DFT results

HSE12 predicts that the (110) surface of TiMoAl4 (Imma) (8.2 Å film) has a work function of 4.32 eV. DFT-PBEsol predicts that the LaRh<sub>2</sub>Zn<sub>5</sub>(010) surface (Immm) (11.2 Å thick film) has a work function of 4.04 eV. r2SCAN+D3(BJ) predicts that the (100) surface of Au2Ag (Cmcm) (6.1 Å film) has a work function of 4.80 eV. HISS gives a slab cut parallel to the (0001) plane of Ru<sub>2</sub>Co<sub>5</sub> (roughly 14 Å in thickness, corresponding to a {111} face of the cubic parent) (remark: doubtful) a work function of 5.82 eV. r2SCAN+SOC gives the AgInSn<sub>3</sub>(001) surface (C2/m) (11.6 Å thick film) a work function of 4.11 eV. HSE12s+SOC gives a sheet of Ge2Sb4STe7 (Pm) (2 layers) (remark: doubtful) a work function of 5.68 eV. DFT-PBEsol gives the (100) surface of SrAg2Al2 (I4/mmm) (4.3 Å film) a work function of 3.41 eV. DFT (LDA) predicts that the Nb<sub>4</sub>Ru<sub>5</sub>Ir(100) surface (P-1) (8.9 Å thick film) has a work function of 4.22 eV.